formula	symmetry	case	functional	remark	energy of substitution [eV]
PtNiCu2	#139	Rh-on-Ni substitution (Rh_Ni), 1 in 8	vdW-DF-C09	doubtful: it includes the strain energy of another functional's geometry	0.45
Y6In2N	#225	Ge-on-In substitution (Ge_In), 1 in 8	r²SCAN+SOC	doubtful	0.26
Ti2Mo2C3	#166	N-on-C substitution (N_C) (next to 6 Ti), 1 in 12	HSE	doubtful: it includes the strain energy of another functional's geometry	-2.21
Ru2PtNiAl4	#99	Pd-on-Ru substitution (Pd_Ru) (14-fold site), 1 in 8	MACE-MPA-0 (machine-learned potential)	-	-0.58
Zn6SSe5	#25	Te-on-Se substitution (Te_Se) (site 2 of 3), 1 in 10	GGA-PBEsol	-	0.70
MgY2HfO6	#146	S-on-O substitution (S_O) (site 1 of 2), 1 in 24	GGA-PBEsol	doubtful: two programs disagree under PBEsol	4.07
InAlN2	#160	As-on-N substitution (As_N) (next to 1 Al and 3 In), 1 in 16	r²SCAN	-	3.98
PdF2	#205	In-on-Pd substitution (In_Pd), 1 in 8	GGA-PBEsol	-	-3.82
Pt2Ga2Al	#164	Sn-on-Ga substitution (Sn_Ga), 1 in 18	GGA-PBEsol	-	0.59
HgZn2S2Se	#156	Ag-on-Hg substitution (Ag_Hg), 1 in 4	r²SCAN	-	0.69
NbTi3O8	#25	Cl-on-O substitution (Cl_O) (site 2 of 6), 1 in 16	r²SCAN	doubtful	2.79
Pd2Si	#157	Na-on-Si substitution (Na_Si) (site 2 of 2), 1 in 9	GGA-PBEsol	-	2.30